TiPdTe4 (P-3m1)
functional: PET-OMat-S (machine-learned potential)
elastic constant C44: 11.07 GPa
Poisson's ratio (Hill average): 0.338
longitudinal speed of sound in a polycrystal: 2.668 km/s
transverse speed of sound in a polycrystal: 1.321 km/s
elastic Debye temperature: 147.1 K